When NaF(100) on top of Na2PtO2(010) is calculated with r2SCAN+rVV10, the W_sep is 0.815 J m⁻², the shortest film–substrate distance is 2.29 angstrom and the interface dipole Δ is -0.802 eV.
We ran r2SCAN+rVV10 on I41/amd Mo2N(100) on Fm-3m Au(100), fit 4 and found that its W_sep is 3.11 J m⁻², its shortest film–substrate distance is 2.51 angstrom and its V_CPD is -1.21 eV.
When BeSe(110) on top of SrTiO3(100) is calculated with r2SCAN+rVV10, the W_sep is 0.526 J m⁻², the shortest film–substrate distance is 1.51 angstrom and the interface dipole Δ is 0.593 eV.
We ran r2SCAN+rVV10 on Bi3Se4(0001) on top of PdCu3(100), coincidence cell 2 and found that its W_sep is 1.62 J m⁻², its shortest film–substrate distance is 2.36 angstrom and its V_CPD is 0.00158 eV.
We ran r2SCAN+rVV10 on Pb(111) on top of Ca-terminated CaZrO3(010) (orthorhombic perovskite type) (remark: this method failed a lab check: a work of adhesion's change between two substrates) and found that its W_sep is 0.590 J m⁻², its Wad (capped at 2γ_metal) is 0.589 J m⁻² and its contact angle θ is 74.5 degrees.
When Na(100) on top of LaS(100) is calculated with r2SCAN+rVV10, the W_sep is 0.632 J m⁻², the shortest film–substrate distance is 2.74 angstrom and the V_CPD is 0.581 eV.
We ran r2SCAN+rVV10 on Pmc21 InGaN2(100) [wurtzite (11-20)] on Pbcn CaNb2O6(100) and found that its W_sep is 1.18 J m⁻², its shortest film–substrate distance is 2.27 angstrom and its interface dipole Δ is 2.82 eV.
When Fm-3m Ag(110) on I4/mcm RbN3(100), fit 3 is calculated with r2SCAN+rVV10 (remark: this method failed a lab check: work of separation), the W_sep is 0.426 J m⁻².